{"formula": "Rh3P2", "sg": "P-4m2", "xc": "DFT (r2SCAN)", "formation energy [eV/atom]": -0.76}
{"formula": "Ru3 V1", "sg": "Pm-3m, cubic", "xc": "hybrid DFT (HSE06)", "formation energy [eV/atom]": -0.11}
{"formula": "Hf1 S4 Zr1", "sg": "P-3m1, trigonal", "xc": "r2SCAN+D3(BJ)", "formation energy [eV/atom]": -1.88}
{"formula": "In1 Mg1 Sc1 Si1", "sg": "Pmmm, orthorhombic", "xc": "PET-OMat-S (machine-learned potential)", "formation energy [eV/atom]": -0.29}
{"formula": "S2 Se4 Ti3", "sg": "P-3m1, trigonal", "xc": "r2SCAN+D3(BJ)", "formation energy [eV/atom]": -1.40}
{"formula": "Ti3InN2", "sg": "P63/mmc", "xc": "r2SCAN+D3(BJ)", "formation energy [eV/atom]": -1.51}
{"formula": "Al5 Co1 Ni4", "sg": "P4/mmm, tetragonal", "xc": "DFT (LDA)", "formation energy [eV/atom]": -0.70}
{"formula": "Al3 Ga2 N3 P2", "sg": "R3m, rhombohedral", "xc": "DFT-PBEsol", "formation energy [eV/atom]": -0.59}
{"formula": "Al1 Ga2 P3", "sg": "Cmc21, orthorhombic", "xc": "revTPSS", "remark": "doubtful: it includes the strain energy of another functional's geometry", "formation energy [eV/atom]": -0.44}
{"formula": "C1 N1 Si2 Ta4", "sg": "P-3m1, trigonal", "xc": "DFT (r2SCAN)", "formation energy [eV/atom]": -0.61}
{"formula": "Al1 Li1 Se2", "sg": "I4/mcm, tetragonal", "xc": "optB88-vdW", "formation energy [eV/atom]": -1.10}
{"formula": "La2CdCuSi2", "sg": "P-6m2", "xc": "DFT (r2SCAN)", "formation energy [eV/atom]": -0.60}
{"formula": "chalcopyrite-type ZnSnP2", "lab value": "formation enthalpy = -86.6 kJ/mol", "xc": "hybrid DFT (HSE06)", "formation energy [eV/atom]": -0.26}
{"formula": "Mo1 Ta1 W2", "sg": "Fm-3m, cubic", "xc": "hybrid DFT (HSE06)", "remark": "doubtful: it includes the strain energy of another functional's geometry", "formation energy [eV/atom]": -0.07}
{"formula": "Ga1 La2 Ru1 Sb1", "sg": "P4/mmm, tetragonal", "xc": "MACE-MPA-0 (machine-learned potential)", "formation energy [eV/atom]": -0.64}
{"formula": "RbKNaSb", "sg": "F-43m", "xc": "hybrid DFT (HSE06)", "formation energy [eV/atom]": -0.45}
{"formula": "Fe5 Rh1", "sg": "C2/m, monoclinic", "xc": "MACE-MPA-0 (machine-learned potential)", "formation energy [eV/atom]": -0.01}
{"formula": "antiperovskite Sr3SnO", "sg": "Pm-3m", "xc": "hybrid DFT (HSE06)", "formation energy [eV/atom]": -1.57}
{"formula": "Ag1 Al1 Sc1 Y1", "sg": "F-43m, cubic", "xc": "OFR2", "formation energy [eV/atom]": -0.36}
{"formula": "NbPd2Al", "sg": "P4/mmm", "xc": "DFT (LDA)", "formation energy [eV/atom]": -0.66}
{"formula": "LiGaSSe", "sg": "I212121", "xc": "DFT (LDA)", "formation energy [eV/atom]": -1.00}
{"formula": "Ge1 Ni1", "sg": "P213, cubic", "xc": "hybrid DFT (HSE06)", "formation energy [eV/atom]": -0.18}
{"formula": "Ca1 Mo2 O8 Sr1", "sg": "I-4, tetragonal", "xc": "DFT-PBEsol", "formation energy [eV/atom]": -2.59}
{"formula": "Co2 Nb1 Sb2 V1", "sg": "P-4m2, tetragonal", "xc": "MACE-MPA-0 (machine-learned potential)", "formation energy [eV/atom]": -0.22}
{"formula": "Au3NbSeTe3", "sg": "R3m", "xc": "DFT-PBEsol", "formation energy [eV/atom]": -0.25}
{"formula": "Fe4 Si3 Zr1", "sg": "P4/mmm, tetragonal", "xc": "hybrid DFT (HSE06)", "formation energy [eV/atom]": 0.00}
{"formula": "Al1 Ca1 Lu2 O1", "sg": "P4/mmm, tetragonal", "xc": "SCAN+rVV10", "formation energy [eV/atom]": -1.42}
{"formula": "Al1 Ni4 Sb1", "sg": "F-43m, cubic", "xc": "hybrid DFT (HSE06)", "remark": "doubtful: it includes the strain energy of another functional's geometry", "formation energy [eV/atom]": -0.05}
{"formula": "Cu1 Pt2 Zn1", "sg": "Fm-3m, cubic", "xc": "DFT (LDA)", "formation energy [eV/atom]": -0.37}
{"formula": "As1 F2 S2 Sb1", "sg": "Pmn21, orthorhombic", "xc": "r2SCAN+D3(BJ)", "formation energy [eV/atom]": -1.11}
{"formula": "LiCu2VSe4", "sg": "P-42m", "xc": "DFT (r2SCAN)", "formation energy [eV/atom]": -0.76}
{"formula": "Hf2Zr3In", "sg": "P4/mmm", "xc": "rVV10", "formation energy [eV/atom]": -0.07}